First-principles data

- tetragonal GeSn2N4 in I-42d, No. 122: LDA V/N 12.7 Å^3/atom
- orthorhombic NaAlAsI in Fmmm, No. 69: MACE-MPA-0+D3(BJ) (machine-learned potential) V/N 25.8 Å^3/atom
- rhombohedral TaCuAl10 in R-3, No. 148, +2% uniaxial strain along [0001], other dimensions held: GGA-PBEsol nearest-neighbor distance averaged over all atoms 2.756 Å, minimum distance from Ta to its nearest neighbors 2.798 Å, longest Ta bond length in the first coordination shell 2.876 Å
- NbTi3O8 in Immm: GGA-PBE calculated bandgap 0.00 eV
- trigonal ordered Hg0.5Zn0.5Te in P3m1, No. 156, +1.5% uniaxial strain along [0001], other dimensions held: Stillinger-Weber (force field) strain energy 1.486 meV per atom, longitudinal stress in uniaxial tension (+) or compression (−) 1.028 GPa
- rhombohedral AuIn2Sn2Sb in R3m, No. 160, -1.2% biaxial strain in the (0001) plane: r²SCAN strain perpendicular to the (0001) plane 0.854 %
- Al4PAs3 in R3m: r²SCAN hole effective mass m_h* harmonically averaged over directions 0.305 m_e
- hexagonal ordered W0.5Mo0.5Se2 in P-6m2, No. 187, -1.2% biaxial strain in the (0001) plane: GFN1-xTB (tight binding) V/N 18.9 Å^3/atom
- Mo4GaTe8 in F-43m, +2% biaxial strain in the (001) plane: GGA-PBEsol (remark: doubtful: the average over energy may be far from the value at the Fermi level itself, and can even change the other way) mean density of states in a window of roughly ±0.4 eV centred on E_F 0.397 states/eV per atom, spin polarization around the Fermi energy -20.07 %
- orthorhombic TiIrGe2 in Pmn2_1, No. 31: AM05 ΔH_f -0.46 eV per atom
- pyrite FeS2 in Pa-3: r²SCAN VRH Poisson's ratio 0.145, polycrystalline longitudinal sound velocity 8.309 km/s, transverse elastic wave velocity in the polycrystal 5.353 km/s, Debye temperature from elastic constants 741.2 K [experiment: Poisson's ratio 0.137 (pyrite), longitudinal speed of sound 7.9 km/s (pyrite, mean value for mineral), transverse speed of sound 5.45 km/s (pyrite), Debye temperature 645 K (calorimetric, from T^3 region of heat capacity)]
- monoclinic ordered Ge0.5Si2.5N4 in Pm, No. 6, -2% biaxial strain in the (010) plane: GFN1-xTB (tight binding) hole effective mass m_h* harmonically averaged over directions 1.748 m_e, strain energy 11.29 meV per atom, direction-averaged in-plane stress σ_ip (positive for tension) -7.955 GPa